First-principles data

At the r²SCAN level, tetragonal BeGeSb2 (I-42d) shows a G of 41 GPa and a Young's modulus E of 100 GPa.